compound, space group, method, mean atomic volume [Å³/atom]
rhombohedral ordered Mg0.5Zn0.5Se, No. 160, SevenNet-0 (machine-learned potential), 25.3
tetragonal ordered AlAs0.5P0.5, No. 123, PET-OMat-S (machine-learned potential), 17.5